[DFT-LDA] Mg9AlPd4Cu2 [#8], middle one of the dopant pairs (remark: doubtful: it includes the strain energy of another functional's geometry): pair interaction energy (negative = attractive) = 0.013 eV
[HSE06 hybrid DFT] Ta16Ru2C9 [R3m], far pair (remark: doubtful: it includes the strain energy of another functional's geometry): pair interaction energy (negative = attractive) = 0.062 eV
[r2SCAN meta-GGA] Pd7AuNi4Zn4 [#71], near pair (remark: doubtful: the cells may differ in a second way, such as a distortion that only some of them made, so their differences needn't come from the stated change): pair interaction energy (negative = attractive) = -0.231 eV
[r2SCAN+rVV10+SOC] Hf2Pd2Te7Cl [#164], middle one of the dopant pairs (remark: doubtful: it includes the strain energy of another functional's geometry): pair interaction energy (negative = attractive) = 0.954 eV